Within MGGAC, YRhPdIn (space group F-43m) is found to have a density of states within about 0.2 eV of the Fermi level of 0.654 states/eV per atom and a mean Fermi velocity of 4.950 10⁵ m/s.
Ca4InSb(101) (space group P4/mmm) (17.2 Å thin film) was studied in MS-PBEl, where its density of states within about 0.2 eV of the Fermi level equals 0.254 states/eV per atom.
Zr4TiZn(110) (space group P4/mmm) (4.4 Å thin film) was studied in GGA-PBEsol, where its density of states within about 0.2 eV of the Fermi level equals 1.290 states/eV per atom.
Within BLYP, Ru3Ga2Al (space group Cmmm) is found to have a density of states within about 0.2 eV of the Fermi level of 0.858 states/eV per atom.
Within optB88-vdW, the (10-10) surface of TaWN (space group P31m) (9.0 Å film) is found to have a density of states within about 0.2 eV of the Fermi level of 0.607 states/eV per atom.
FeCoPt2 (space group Cm) was studied in HSE, where its density of states within about 0.2 eV of the Fermi level equals 0.359 states/eV per atom, its spin polarisation near the Fermi level equals -36.67 % and its largest spin moment on one atom equals 3.475 μB.
Within r²SCAN, NbMoN (space group P4/nmm) is found to have a density of states within about 0.2 eV of the Fermi level of 0.294 states/eV per atom.
Within HSE, TiNb4(100) (space group C2/m) (6.7 Å thin film) is found to have a density of states within about 0.2 eV of the Fermi level of 0.859 states/eV per atom.
Au8Ga3Sn2(100) (space group C2/m) (13.4 Å thin film) was studied in r²SCAN (remark: doubtful), where its density of states within about 0.2 eV of the Fermi level equals 0.382 states/eV per atom.
La2PtGa(100) (space group P21/m) (17.1 Å thin film) was studied in HSE, where its density of states within about 0.2 eV of the Fermi level equals 0.699 states/eV per atom.
Within HSE, Sc2TeSe (space group R-3m) is found to have a density of states within about 0.2 eV of the Fermi level of 0.425 states/eV per atom and a mean Fermi velocity of 3.962 10⁵ m/s.
The (11-20) surface of AgAuPdSn (space group P3m1) (7.7 Å film) was studied in HSE, where its density of states within about 0.2 eV of the Fermi level equals 0.292 states/eV per atom.
The (100) surface of Fe2PdNi2 (space group P4/mbm) (6.7 Å film) was studied in PBEsol+SOC, where its density of states within about 0.2 eV of the Fermi level equals 0.981 states/eV per atom, its largest spin moment on one atom equals 2.977 μB and its largest orbital moment on one atom, in size equals 0.074 μB.
Nb8Rh(110) (space group I4/mmm) (6.8 Å thin film) was studied in TM, where its density of states within about 0.2 eV of the Fermi level equals 1.182 states/eV per atom.
Within r2SCAN+rVV10, RuPt2Ni2Al5(110) (space group P4mm) (4.2 Å thin film) is found to have a density of states within about 0.2 eV of the Fermi level of 0.511 states/eV per atom.
The (110) surface of V5Mo4 (space group I4/mmm) (19.3 Å film) was studied in HSE, where its density of states within about 0.2 eV of the Fermi level equals 0.759 states/eV per atom.
BaIr4Ge6(001) (space group I-42m) (13.4 Å thin film) was studied in r²SCAN, where its density of states within about 0.2 eV of the Fermi level equals 0.357 states/eV per atom.
Within GGA-PBEsol, Sr2Au2Al(100) (space group Fdd2) (8.1 Å thin film) is found to have a density of states within about 0.2 eV of the Fermi level of 0.522 states/eV per atom.
A freestanding sheet of GeSeTe (space group P21/m) (2 monolayers) was studied in optPBE-vdW, where its density of states within about 0.2 eV of the Fermi level equals 0.044 states/eV per atom.
Within SCAN+rVV10, DyCd2 (space group P6/mmm) is found to have a density of states within about 0.2 eV of the Fermi level of 1.859 states/eV per atom, a mean Fermi velocity of 1.843 10⁵ m/s, a spin polarisation near the Fermi level of -69.77 % and a largest spin moment on one atom of 4.559 μB.
The (110) surface of TiCoNiZn (space group F-43m) (6.1 Å film) was studied in HISS, where its density of states within about 0.2 eV of the Fermi level equals 0.495 states/eV per atom.
Within r²SCAN, the (10-10) surface of BaSr2Au6 (space group P6/mmm) (14.2 Å film) (remark: doubtful) is found to have a density of states within about 0.2 eV of the Fermi level of 0.257 states/eV per atom.
The (100) surface of Sc2MnGe2 (space group P4/mbm) (6.5 Å film) was studied in r2SCAN+rVV10 (remark: not the ground state), where its density of states within about 0.2 eV of the Fermi level equals 0.654 states/eV per atom and its largest spin moment on one atom equals 4.208 μB.
Within LDA, In4Sn(001) (space group P4/nbm) (13.1 Å thin film) is found to have a density of states within about 0.2 eV of the Fermi level of 0.512 states/eV per atom.
A (001) film of Ti2Rh3 (about 8 Å thick) was studied in MS0, where its density of states within about 0.2 eV of the Fermi level equals 1.010 states/eV per atom.
Mg4Pt2InAl(11-20) (space group P-6m2) (6.7 Å thin film) was studied in r²SCAN, where its density of states within about 0.2 eV of the Fermi level equals 0.487 states/eV per atom.
Within mBEEF, TiW3(110) (space group Fm-3m) (6.7 Å thin film) is found to have a density of states within about 0.2 eV of the Fermi level of 0.987 states/eV per atom.
Within HSE, the (110) surface of CsCl-type LuCd (space group Pm-3m) (7.7 Å film) is found to have a density of states within about 0.2 eV of the Fermi level of 0.724 states/eV per atom.
Within optPBE-vdW, ZrAgAl(10-10) (space group P-62m) (11.7 Å thin film) is found to have a density of states within about 0.2 eV of the Fermi level of 0.823 states/eV per atom.
The (110) surface of WRu2Zn (space group P4/mmm) (8.6 Å film) was studied in r2SCAN+D3(BJ)-ATM, where its density of states within about 0.2 eV of the Fermi level equals 0.581 states/eV per atom.
A (10-10)-oriented slab of Ca2RhZn3 (thickness ≈ 9 Å, indices referred to the ordered cell) was studied in HSE, where its density of states within about 0.2 eV of the Fermi level equals 0.434 states/eV per atom.
Within HSEsol, Au6Ag5In(001) (space group Immm) (18.2 Å thin film) is found to have a density of states within about 0.2 eV of the Fermi level of 0.241 states/eV per atom.